Simulation summary

PBEsol gives K4AgAuAs2 (C2/m) a density of 4.403 g/cm³, a mean distance to the nearest neighbour of 2.935 Å, a lattice constant a of 7.710 Å, a lattice constant b of 9.929 Å, a lattice constant c of 6.021 Å and a β of the conventional cell of 90.47 °.
PBEsol gives the (11-20) surface of SnGe (P3m1) (4.3 Å film, hydrogen-capped) an ionization energy of 4.9 eV.
PBEsol gives the L11 PtCu (10-10) surface (R-3m) (6.3 Å slab) a density of states within about 0.2 eV of the Fermi level of 0.864 states/eV per atom.
LDA gives the CuSe2 (001) surface (Pa-3) (6.0 Å slab) a density of states within about 0.2 eV of the Fermi level of 0.832 states/eV per atom.
PBE+D3(BJ) gives BiTaSe4 (Cm) a formation energy of -0.4 eV per atom.
rev-vdW-DF2 gives a sheet of GeBiSbSe4 (R3m) (2 layers) (remark: doubtful) a work function of 5.9 eV.
PBE predicts that the MnBi (10-10) surface (P63/mmc) (7.5 Å slab) has a surface energy of 0.6 J/m².
PBE predicts that Na4AgCl5 (Immm) has a lattice constant a of 4.021 Å, a lattice constant b of 5.660 Å and a lattice constant c of 19.97 Å.